| Formula | Space group | Case | Method | Frequency below which phonons contribute 50% of κ_L in 100 nm grains [cm-1] | Frequency below which phonons contribute 90% of κ_L in 100 nm grains [cm-1] |
|---|---|---|---|---|---|
| Bi2(SeO3)3 | P2_1/c | T = 300 K | r²SCAN | 31 | 148 |
| RhSn2 | I4/mcm | T = 300 K | r²SCAN | 67 | 135 |
| pyrite-type MnS2 | - | T = 300 K | r²SCAN | 80 | 174 |
| ordered Hf0.5Zr0.5O2 | P2_1/c | T = 300 K | r²SCAN | 112 | 285 |
| BaSrSn | Pnma | T = 300 K | r²SCAN | 37 | 83 |
| CN | Pnnm | T = 600 K | r²SCAN | 480 | 891 |
| NiCr2GeO6 | R3 | T = 300 K | r²SCAN+U | 128 | 264 |
| paramontroseite VO2 | - | T = 600 K | r²SCAN+U | 112 | 301 |
| KCuSe | P6_3/mmc | T = 300 K | r²SCAN | 63 | 114 |
| SrMn(BO3)2 | R-3 | T = 300 K | r²SCAN+U | 100 | 327 |
| zircon-type HoVO4 | - | T = 300 K | r²SCAN | 78 | 295 |
| ScTaO4 | Pnc2 | T = 600 K | r²SCAN | 81 | 277 |
| YSiBO5 | P3_1 | T = 300 K | r²SCAN | 91 | 448 |
| K2PdSe2 | Immm | T = 300 K | r²SCAN+rVV10 | 59 | 119 |
| Mg14NiMnO16 | Pmmm | T = 300 K | r²SCAN+U | 166 | 381 |
| FeAsP | Pmn21 | at 600 K | r²SCAN | 156 | 295 |